Within PET-MAD, the (210) surface of CrNiP in Pnma is found to have an adsorption energy of intact N2 from a machine-learned potential, with geometries optimized by the same potential of -0.84 eV.

Within PET-MAD, a (110)-oriented surface of tetragonal FeCo4Ga3 in P4/mmm, #123 is found to have an adsorption energy of intact N2 from a machine-learned potential, with geometries optimized by the same potential of -0.92 eV.